Calculated properties

Calculations on a C atom (bonded to 3 H and Si; one of 3 alike) of intact adsorbed SiMe3(NMe2) on clean Si(100)-p(2×2) with buckled dimers (coverage 0.85 per nm²) with r2SCAN ΔSCF on r2SCAN+rVV10 geometries (remark: not checked against measurements) yield a core-level C 1s binding-energy shift (relative to C bonded to 3 H and Si in gaseous SiMe3(NMe2)) of -0.01 eV, an initial-state part of the C 1s shift (relative to C bonded to 3 H and Si in gaseous SiMe3(NMe2)) of 1.64 eV and a final-state (screening) part of the C 1s shift (relative to C bonded to 3 H and Si in gaseous SiMe3(NMe2)) of -1.65 eV. With HSE06 ΔSCF on r2SCAN+rVV10 geometries, we obtain for a C atom (in CH3; bonded to 3 H, and to O of the surface) of reacted CH2 (turned into CH3 (with H from the slab, on O)) on amorphous HfO2 with 6.7 OH per nm² (coverage 0.84 per nm²) (remark: not checked against measurements; one small patch, and a learned potential made the glass; other products may be lower) a core-level C 1s binding-energy shift (relative to C bonded to 4 H in gaseous CH4) of -0.26 eV. With PBEsol ΔSCF on r2SCAN+rVV10 geometries, we obtain for a C atom (in C6H19HfN4; bonded to 2 H, N and C; one of 2 alike) of the adsorbed product of the step O-Hf(NEtMe)3* + N2H4 → O-Hf(NEtMe)2(NHNH2)* + HNEtMe (earlier: Hf(NEtMe)4 binds at O-H and loses NEtMe as HNEtMe) on hydroxylated α-cristobalite SiO2(101) (single silanols, 4.9 OH/nm²) (coverage 0.61 per nm²) (remark: not checked against measurements; the product may have lower forms) a core-level C 1s binding-energy shift (relative to C bonded to 2 H, N and C in gaseous Hf(NEtMe)4) of -0.09 eV. Calculations on a C atom (in C2H5S; bonded to 2 H, C and S) of the adsorbed product of the step EtSH → SEt* + H* (EtSH dissociates at a bond to H) on adsorbate-free Ru(0001) (coverage 0.99 per nm²) with PBEsol ΔSCF on r2SCAN+rVV10 geometries (remark: not checked against measurements; the product may have lower forms) yield a core-level C 1s binding-energy shift (relative to C bonded to 2 H, C and S in gaseous EtSH, after adding the adsorbate-free surface's work function) of -1.47 eV. Calculations on a C atom (bonded to 2 H, C and S) of intact adsorbed EtSH on adsorbate-free Mo(110) (coverage 0.89 per nm²) with PBEsol ΔSCF on r2SCAN+rVV10 geometries (remark: not checked against measurements; at best metastable, as a reacted form is lower) yield a core-level C 1s binding-energy shift (relative to C bonded to 2 H, C and S in gaseous EtSH, after adding the adsorbate-free surface's work function) of -1.70 eV. With RPBE ΔSCF on r2SCAN+rVV10 geometries, we obtain for a C atom (in C2F3O2; bonded to 2 O and C) of reacted CF3COOH (split into C2F3O2 (on Ir) and H (on O)) on Ir(111), with a quarter layer of O in fcc hollows (2×2) (coverage 0.98 per nm²) (remark: not checked against measurements; other products may be lower) a core-level C 1s binding-energy shift (relative to C bonded to 2 O and C in gaseous CF3COOH, after adding the adsorbate-free surface's work function) of -3.37 eV. With r2SCAN ΔSCF on r2SCAN+rVV10 geometries, we obtain for a C atom (bonded to 2 H, C and Al, and to Al of the surface) of intact adsorbed AlEt3 on pristine α-Al2O3(0001) (coverage 0.73 per nm²) (remark: not checked against measurements; at best metastable, as a reacted form is lower) a core-level C 1s binding-energy shift (relative to C bonded to 2 H, C and Al in gaseous AlEt3) of -0.23 eV, an initial-state part of the C 1s shift (relative to C bonded to 2 H, C and Al in gaseous AlEt3) of 0.81 eV and a final-state (screening) part of the C 1s shift (relative to C bonded to 2 H, C and Al in gaseous AlEt3) of -1.04 eV.